DFT results

FeAu4, (101) film, about 8 Å thick ({551} on the underlying cubic axes); rMS-RPBEl; calculated VBM–CBM gap 0.00 eV
ZrTi₂Ni₉ (R-3m); DFT (PBEsol); calculated VBM–CBM gap 0.00 eV
MnNiSn (P6₃/mmc), (11-20) face, film thickness 6.5 Å; r²SCAN+rVV10; calculated VBM–CBM gap 0.00 eV
Rh₅Sn (Cmmm), (010) face, film thickness 17.4 Å; hybrid DFT (HSE06); calculated VBM–CBM gap 0.00 eV
AlTiTaO₆ (P4₂nm), (100) face, film thickness 9.2 Å; DFT (PBEsol); calculated VBM–CBM gap 2.43 eV
V2W (P-3m1), (10-10) surface, 7.3 Å film; HSEsol; calculated VBM–CBM gap 0.00 eV
Ga₂S₂Te (Cc); hybrid DFT (HSE06); calculated VBM–CBM gap 2.68 eV
V2Pd5 (C2/c); PBEsol+DMFT; calculated VBM–CBM gap 0.00 eV
RhCuSe4 (P2/m); DFT (PBEsol); calculated VBM–CBM gap 0.00 eV
AlGa₃Te₃Se (Cm); GW (G0W0@PBEsol); calculated VBM–CBM gap 0.93 eV
CaMg5Cu2 (Immm), (010) surface, 8.2 Å film; hybrid DFT (HSE06); calculated VBM–CBM gap 0.00 eV
Y5AuTe4, (001) film, about 9 Å thick (on the ordered crystal's own axes); HISS; calculated VBM–CBM gap 0.00 eV